r2SCAN+rVV10 gives Ag6InCl12 (silver indium chloride) [R-3, #148] a volume of 23 Å³ per atom.

r²SCAN gives BaCaF4 [I41/amd] a volume of 16 Å³ per atom.

r2SCAN+U predicts that KLi2NpBr6 (potassium lithium neptunium bromide) [R3, #146] has a volume of 31 Å³ per atom.

r²SCAN predicts that LaPt4Si (lanthanum platinum silicide) [Cmcm, #63] has a volume of 18 Å³ per atom.